{"formula": "HfTiAg10", "sg": "I4/mmm, tetragonal", "xc": "r2SCAN+SOC", "mean density of states in a window of roughly ±0.4 eV centred on E_F [states/eV per atom]": 0.547}